Computed values

trigonal PdLiKCl6 in P312, neutral argon interstitial (Ar_i), 27-atom cell by r²SCAN -> maximum change in position of a host atom 0.363 Å
(110) tetragonal Zr4NS surface in I41md, 8.4 Å film by r2SCAN+SOC -> E_vac − EF 3.07 eV
tetragonal IrNb8 in I4/mmm by vdW-DF2 (remark: doubtful: it includes the strain energy of another functional's geometry) -> enthalpy of formation -0.14 eV/atom
tetragonal Al6AuBa in P4/mmm, substitutional gallium impurity at the aluminum site (Ga_Al) (5-fold site), 1 in 24 by SevenNet-l3i5 (machine-learned potential) -> ΔE_sub -0.47 eV
(100) tetragonal Ag4Pd2Ba surface in I4/mmm, 7.0 Å film by GGA-PBEsol -> electronic DOS in a window of about ±0.2 eV centered on the Fermi energy 0.246 states/eV per atom
Ni5CuAl4 in P4/mmm, (110) surface, 6.1 Å film by r²SCAN -> electronic DOS in a window of about ±0.2 eV centered on the Fermi energy 0.571 states/eV per atom
(10-10) trigonal In2V4CN surface in P-3m1, 7.8 Å film by PBEsol+DMFT -> theoretical energy gap 0.00 eV
tetragonal AgZrHf in P4/nmm by MACE-MPA-0 (machine-learned potential) (remark: doubtful: it relaxed to a cell whose proportions differ from the given one's by over 8%) -> compression modulus 103 GPa
InGaZnO4 in R3m, Ca substituting for In, 1 in 4 by r²SCAN -> lattice parameter a 3.364 Å, unit-cell parameter c 25.40 Å, average distance from the dopant site to its 6 nearest neighbors 2.329 Å, volume change per atom 1.123 %
YLuSc2Ta4O16 in C2 by GGA-PBEsol -> average volume per atom 11.4 Å³/atom
orthorhombic PbN2S2 in P212121 by r²SCAN -> theoretical largest gap near EF 1.197 eV, theoretical occupied-unoccupied gap 1.197 eV
orthorhombic SnGe6Si in Amm2, neutral germanium vacancy defect (Vac_Ge) (site 3 of 4), 32-atom cell by HSE -> theoretical occupied-unoccupied gap 0.000 eV